formula & space group & method & net magnetic moment [μB/atom] \\
\hline
Cs$_2$CaNb$_6$Cl$_{18}$ & R-3 & r2SCAN+rVV10 & 0.00 \\
Cs$_2$NiP$_2$S$_6$ & P2$_1$/c & r2SCAN+rVV10 & 0.00 \\